Simulation summary

Task: estimate the HSE06 on r2SCAN geometries result for an O atom (bonded to 2 In and 1 Ga; 2.89 Å from the defect) at an O vacancy holding one H (charge +1; as H on metal; the missing O was bonded to 2 In and 2 Zn; nearest metals Zn at 1.9 Å, In at 2.0 Å, Zn at 2.3 Å, In at 2.4 Å and Ga at 3.4 Å) in amorphous InGaZnO$_4$ quenched at 3 K/ps (remark: such values missed their lab check; a learned potential made the glass).
Answer: NQCC C_Q for ¹⁷O 3.46 MHz

Q: What does r2SCAN+rVV10 give for a TiO$_2$/SnO$_2$ superlattice (rutile phase, (101) stacking) (repeating sequence of 1 then 3 cation planes, unstressed cell) (remark: not checked against measurements)?
A: The formation energy ΔE$_f$ with respect to 0.25 TiO$_2$ + 0.75 SnO$_2$, both in the rutile structure is 63.7 meV per formula unit.

Q: What does HSE06 on r2SCAN geometries give for hexagonal ZnO (P63mc) with P substituting for 6.25% of the Zn atoms (2.6×10²¹ cm⁻³) (periodic array of neutral dopants, undoped r2SCAN lattice, site symmetry m, no SOC) (remark: this method missed its lab check)?
A: The computed energy gap change of the dopant-free host with an equal number of excess electrons in a homogeneous neutralizing background is -0.273 eV, the shift of the absorption edge to higher energy in the dopant-free host with the same number of extra electrons in jellium is 1.819 eV, the optical mass m$_{opt}$ with the donors replaced by host atoms and jellium at the same free-electron count is 0.531 m_0 and the unscreened ħω_p (undoped host, same electron count, jellium background) is 2.62 eV.

Q: What does r2SCAN on HSE06 geometries give for osmium at the magnesium position (Os$_{Mg}$) in magnesia (charge +3, spin 3/2, about Oh symmetry, nucleus: O with 6 Mg at 2.08 to 2.14 Å, 3.6 Å from the atom with the most spin, mean of 8 alike) (remark: in a test radical the isotropic part was over 25% off the all-electron value)?
A: The isotropic hyperfine parameter a for ¹⁷O is -0.53 MHz and the ¹⁷O dipolar hyperfine coupling T (A∥ = a$_{iso}$ + 2T) is -0.25 MHz.

Q: What does HSE06-D3(BJ)//r2SCAN+rVV10 give for the reaction Sn(CF3COO)2* + 2 F* → Sn vacancy + SnF2(CF3COO)2(g) at a top Sn atom (originally bonded to 6 F) on SnF$_4$ (001) surface (simulation cell with a 1.65 nm² cross-section parallel to the surface) (remark: not checked against measurements; a state may be metastable)?
A: The E$_{des}$ of the etch product is 3.08 eV.

Task: estimate the RPBE result for H diffusion along the coincidence interface of Ru(0001) with Ti(0001) (matched at 16:13 surface cells, rotated by 13.9°, Ti strained by 2.2% and 2.2%) (remark: the same calculation in r2SCAN missed its lab check; an idealized interface; the defect probably lies lower away from the interface).
Answer: ΔE(H_i) relative to the most stable H state there 0.00 eV

Q: What does r²SCAN give for Ag$_{i}$ migration in monoclinic zirconium dioxide (P2$_1$/c, #14) (path: the lowest for long-range travel, charge +2) (remark: a rival form or path lies close; the supercell may bias an open shell's anisotropy; not checked against measurements)?
A: The slope of migration energy vs. tensile biaxial strain in the (001) plane is -41 meV/% and the strain coefficient of the migration energy under uniaxial tension along [100] is -50 meV/%.

Task: estimate the r2SCAN on r2SCAN+rVV10 geometries result for intact adsorbed iPrOH on clean (001) face of HfO$_2$ in the monoclinic phase (θ = 0.95 nm⁻²) (remark: the surface is metastable, as it has a lower form; at best metastable, as a reacted form is lower; a bond of the surface opens).
Answer: change in vacuum level on adsorption (after minus before) -0.74 eV

Q: What does HSE06 (partly with r2SCAN force constants) + T-matrix and Boltzmann transport give for a substitutional strontium atom (Sr$_{C}$) in cubic diamond (carbon) (defect charge +1, spin moment 3 μ$_B$, concentration 1·10²⁰ cm⁻³, neglecting scattering by free electrons and holes) (remark: the same calculation in r2SCAN missed its lab check on dopants that give free carriers; leaves out scattering by the defect's spin or reorientation; from a small supercell, whose images affect the defect strongly)?
A: The mode-averaged phonon scattering rate at 4 THz due solely to defect-induced mass disorder is 2.4 ns⁻¹, the mode-averaged phonon scattering rate at 6 THz due solely to defect-induced mass disorder is 24 ns⁻¹, the mode-averaged phonon scattering rate at 8 THz due solely to defect-induced mass disorder is 330 ns⁻¹, the mode-averaged phonon scattering rate at 12 THz due solely to defect-induced mass disorder is 170 ns⁻¹, the mode-averaged phonon scattering rate at 16 THz due solely to defect-induced mass disorder is 70 ns⁻¹ and the mode-averaged phonon scattering rate at 24 THz due solely to defect-induced mass disorder is 75 ns⁻¹.

Q: What does r²SCAN give for a Ga atom (bonded to 4 O; 2.66 Å from the defect) at interstitial H (charge -1; as a hydroxyl; nearest metals Ga at 2.2 Å, Zn at 2.5 Å, Ga at 2.5 Å, Ga at 2.7 Å and Ga at 3.1 Å) in a-Ga-Zn-O (cation ratio Ga:Zn = 5:1) (remark: such values missed their lab check; a learned potential made the glass; metals trap two of the electrons; includes a lasting rearrangement of the glass)?
A: The ⁷¹Ga NMR quadrupolar coupling parameter C_Q is 16.1 MHz and the EFG asymmetry parameter η is 0.60.

Task: estimate the r2SCAN+rVV10 result for the etch step (*N)2SiF2 + CHF3(g) → (*N)SiF3 + *N(CHF2) (CHF3 breaking the Si-N back bond; once the site has reacted with 1 HF; the site also has a dative bond to *NH2) on NH$_2$/NH-terminated β-Si$_3$N$_4$(0001) (6.0 NH$_2$/nm², 6.0 NH/nm²) (computational cell spanning 1.50 nm² in the surface plane).
Answer: change in outward dipole moment per cell from the initial surface to the adsorbed products -0.23 e Å

Q: What does GGA-PBEsol give for the close-packed steps (A and B in turn) on the (0001) surface of Co (P63/mmc) (unreconstructed, one layer high) (remark: the same calculation in r2SCAN+rVV10 missed its lab check)?
A: The isolated-step energy per unit length (extrapolated from terrace widths of 4.3 to 10.6 Å) is 194.3 meV/Å.

Q: What does r2SCAN-D4//ωB97X-D3(BJ) give for the gas-phase pre-insertion complex of CoCl$_2$ and SiF$_2$ leading to Co(SiClF$_2$)Cl (quartet state) (remark: not checked against measurements)?
A: The ΔH(298 K) relative to separated reactants is -61.9 kJ/mol.

Task: estimate the r2SCAN+rVV10 result for a wurtzite-type Al$_{0.86}$Sc$_{0.14}$N(0001) capacitor with N-terminated TaN(111) electrodes at zero bias (8 cation planes in the film, cation-ordered with zigzag chains of the minority species, lattice mismatch taken up by straining the rock-salt TaN, sharp-interface monodomain model) (remark: the same calculation in HSE06 missed its lab check; an electrode reconstructed).
Answer: n-type SBH (polarization away from the interface) 2.35 eV, φ$_{Bn}$ at the interface where P points from the film into the electrode 2.30 eV, Φ$_p$ (P pointing away from the interface) 1.52 eV and φ$_{Bp}$ at the interface where P points from the film into the electrode 1.57 eV

Task: estimate the LAK on r2SCAN geometries result for an O atom (bonded to 1 In, 1 Ga and 1 Zn; 2.75 Å from the defect) at an O vacancy with one H 3.5 Å away (charge -1; as H on metal; the missing O was bonded to 3 In and 1 Zn; the metals nearest to the vacant site are In at 1.9 Å, In at 2.2 Å, In at 2.2 Å, In at 2.4 Å and Zn at 2.9 Å) in amorphous 4:2:3 indium-gallium-zinc oxide (remark: such values missed their lab check; a learned potential made the glass; it may ionize in a larger cell; metals trap two of the electrons, and in HSE06 such forms are almost never as stable as charge +1).
Answer: NQCC C_Q for ¹⁷O 4.40 MHz

Task: estimate the HSE06-D3(BJ)//r2SCAN+rVV10 with a CCSD(T) cluster correction result for the reaction O-SiMe(NMe2)2* + H2O → O-SiMe(NMe2)(OH)* + HNMe2 (co-reactant's ligand exchange; following O-H* + SiMe(NMe2)3 → O-SiMe(NMe2)2* + HNMe2; the grafted Si is bonded to one O of the surface) on (101) surface of α-cristobalite SiO$_2$ with 4.9 Q³ silanols per nm² (calculated in a cell of 1.63 square nanometers) (remark: r2SCAN+rVV10 missed its lab check on barriers; a higher saddle may lie on the way).
Answer: energy barrier relative to the adsorbed reactants 0.99 eV, ΔE$_{TS}$ (vs. separated reactants) 0.27 eV and barrier for the reverse step from an intermediate 0.09 eV

Task: estimate the r2SCAN+rVV10 result for α-In$_2$Se$_3$-type monolayer Ga$_2$Se$_2$Te (Se-Ga-Se-Ga-Te, bottom to top) (coherent P reversal, clamped lattice, initial state: fourfold metal bottom, sixfold top, s = path length in all-atom coordinates, polar form = fourfold metal below) (remark: not checked against measurements).
Answer: central-anion displacement above the metal mid-height at s = 2.52 Å -0.03 Å, central-anion displacement above the metal mid-height at s = 2.83 Å -0.10 Å, central-anion displacement above the metal mid-height at s = 3.24 Å -0.17 Å, central-anion displacement above the metal mid-height at s = 3.64 Å -0.25 Å, central-anion displacement above the metal mid-height at s = 4 Å -0.32 Å and central-anion displacement above the metal mid-height at s = 4.35 Å -0.36 Å

Task: estimate the PBEsol on HSE06 geometries result for the yttrium–yttrium complex (Y$_{Zr}$–Y$_{Zr}$) in ordered Hf$_{0.5}$Zr$_{0.5}$O$_2$ (Pc, #7) (polar orthorhombic phase, Hf and Zr in alternate (001) planes, charge -1, spin 1/2, about C1 symmetry, nucleus: Y with 8 O at 2.15 to 3.05 Å, part of the defect, 2.4 Å from the atom with the most spin) (remark: this charge is never the stable one).
Answer: integrated spin magnetization in the atom's Voronoi volume -0.001 electrons

Task: estimate the r2SCAN+rVV10 result for Mg/Sn co-substituted wurtzite GaN with cation-site fractions of 12.5% Mg and 12.5% Sn (unstressed, disorder represented by a single Ga$_{36}$Mg$_6$Sn$_6$N$_{48}$ quasirandom cell) (remark: this method missed its lab check).
Answer: ε$_{xx}$^∞ (x ⊥ c) 5.64 and ε$_∞$,∥ 5.87

Q: What does r2SCAN ΔSCF on r2SCAN+rVV10 geometries give for a surface Ru atom (bonded to O and 9 Ru, and to Br of the adsorbate; 1.1 Å below the adsorbate-free surface's top heavy atom; one of 3 alike) beside reacted TiBr4 (split into Br3Ti (on O and Ru) and Br (on Ru)) on (2×2)-O/Ru(0001) (0.25 ML, hcp hollow) (θ = 0.99 nm⁻²) (remark: its lab check passed, but had no case like this; other products may be lower)?
A: The Ru 3d5/2 core-level binding energy (CLBE, Fermi-level reference, aligned to one measured peak) is 280.19 eV, the E$_B$(Ru 3d5/2) − E$_B$(substrate Ru 3d5/2) is 0.19 eV, the Ru 3d5/2 CLS in the initial-state approximation, relative to the substrate peak is 0.24 eV and the Ru 3d5/2 core-level shift from the substrate line (final-state part only) is -0.05 eV.

Task: estimate the HSE result for a near-interface C dangling bond backed by three Si, Al$_2$O$_3$ on 4H-SiC(0001) (0.9 Å into the 4H-SiC from interface 2, the C face, (000-1), of 4H-SiC against Al2O3, total charge 0, reaction: C-H → bare C + H on a nearby anion) (remark: one path at one site in one model; this method missed its lab check).
Answer: reaction energy 3.07 eV

Task: estimate the r2SCAN+rVV10 result for BF$_3$ on anatase TiO$_2$(101) fluorinated to 5.2 nm⁻² terminal F plus 5.2 nm⁻² bridging F (coverage 0.86 × 10¹⁴ cm⁻², molecular state).
Answer: minimum nonbonded B(ads)···F(surf) distance 2.53 Å and largest adsorption-induced change in B-F bond length 0.008 Å

Task: estimate the transition-state theory with Eckart tunneling on PBE0-D3(BJ)//ωB97X-D3(BJ) result for the gas-phase protolysis Pt(MeCp)(CH3)Cl2 + HCl → Pt(MeCp)Cl3 + CH4 (remark: the same calculation in ωB97M-V missed its lab check on rates).
Answer: log10 of the high-pressure-limit rate constant (cm³ molecule⁻¹ s⁻¹) at 100 °C -35.1, log10 of the high-pressure-limit rate constant (cm³ molecule⁻¹ s⁻¹) at 200 °C -30.6, log10 of the high-pressure-limit rate constant (cm³ molecule⁻¹ s⁻¹) at 300 °C -27.6 and log10 of the high-pressure-limit rate constant (cm³ molecule⁻¹ s⁻¹) at 400 °C -25.5

Q: What does LAK on r2SCAN geometries give for Zr-doped Zn$_2$SnO$_4$ (P$_{4122}$) with 3.12% of the Zn sites substituted (7.7×10²⁰ cm⁻³) (neutral dopant in a periodic supercell, site coordinated by 6 O, undoped r2SCAN lattice parameters, site symmetry 2, without SOC) (remark: not checked against measurements; another form is close in energy, and other methods may prefer it)?
A: The number of free electrons donated by each dopant atom is 2.

Q: What does r2SCAN+rVV10 give for the band of the C-O stretch of CO bonded to Ru (the lower in wavenumber of 2 such; one mode per cell) at the reacting site after the step Ru(dmbd)(CO)3 → Ru(dmbd)(CO)2* + CO (dmbd = 2,3-dimethylbutadiene) on (0001)-oriented α-Al$_2$O$_3$ with a hydroxylated surface (15.3 bridging OH sites/nm²) (cell covering 1.4 square nanometres) (remark: such values missed their lab check in r2SCAN+rVV10; the product may have lower forms)?
A: The vibrational frequency in the harmonic approximation is 1973 cm^-1 and the ω$_{harm}$ (D in place of H) is 1972 cm^-1.

Q: What does PBEsol on r2SCAN geometries give for one impact of a neutral 25 eV He atom on pristine tungsten (100) surface (normal incidence, impact parameter 0.81 Å to a topmost W and 1.67 Å to a second W 1.5 Å below the top, T = 0 K) (remark: not checked against measurements; one trajectory, not a mean; too near zero to tell its sign)?
A: The E(relaxed slab) + E(departed species at rest) − E(initial slab) − E(free projectile) is -0.11 eV.

Q: What does r²SCAN give for an O atom (bonded to 2 Ga and 1 Zn; 2.62 Å from the defect) at an O vacancy with one H 3.9 Å away (charge -1; as H on metal; the missing O was bonded to 2 Ga and 1 Zn; the metals nearest to the vacant site are Zn at 1.2 Å, Ga at 1.8 Å, Ga at 2.2 Å, Zn at 3.1 Å and Zn at 3.6 Å) in amorphous In-Ga-Zn oxide (In:Ga:Zn = 1:3:2) (remark: such values missed their lab check; a learned potential made the glass; metals trap two of the electrons, and in HSE06 such forms are almost never as stable as charge +1; includes a lasting rearrangement of the glass)?
A: The NQCC C_Q for ¹⁷O is 3.14 MHz and the EFG asymmetry parameter η is 0.23.

Task: estimate the r2SCAN+rVV10 result for a S monomer on bare NiAl(110).
Answer: shortest interatomic distance to Ni at the top of the lowest hopping barrier 2.16 Å, perpendicular height at the transition state for the most favourable hop, referenced to the clean surface's highest atom 1.61 Å, QTAIM (Bader) charge at the saddle point of the lowest-barrier hop -1.11 e and adatom spin moment magnitude (Hirshfeld) at the lowest-barrier hopping saddle point 0.00 μ_B

Task: estimate the rev-vdW-DF2 result for an ordered monolayer of the sulfonic acid C4H10O3S (R-SO3H → RSO3* + ½ H2, R = butyl) on pristine (111) facet of Pt (areal density 4.28 nm⁻², 2-molecule supercell) (remark: this kind of calculation missed its lab check; includes a rearrangement of the surface).
Answer: monolayer thickness (top atom of the uncoated surface to top atom of the molecules, excluding H) 6.8 Å

Task: estimate the transition-state theory with Eckart tunneling on ωB97M-V//ωB97X-D3(BJ) result for the gas-phase protolysis Pt(acac)2 + HN(CH3)2 → Pt(N(CH3)2)(acac) + Hacac (Hacac: acetylacetone (enol), acac: acetylacetonate) (remark: this method missed its lab check on rates).
Answer: common logarithm of the limiting high-pressure reaction probability per collision at 100 °C -18.6, common logarithm of the limiting high-pressure reaction probability per collision at 200 °C -14.9, common logarithm of the limiting high-pressure reaction probability per collision at 300 °C -13.1 and common logarithm of the limiting high-pressure reaction probability per collision at 400 °C -11.9

Task: estimate the r2SCAN+rVV10 with HSE06 band edges result for Y on Sb's site in stibnite Sb2S3 (Pnma) (on the 4c site with 5 S neighbours at a mean 2.70 Å).
Answer: zero-phonon line (ZPL) for hole capture at q = -2 1.17 eV

Q: What does PBE0-D3(BJ)//ωB97X-D3(BJ) give for the gas-phase ligand exchange AlH(CH3)2 + BBr3 → AlH(CH3)Br + BBr2CH3 (remark: not checked against measurements)?
A: The enthalpy of reaction at 298 K is -119.0 kJ/mol.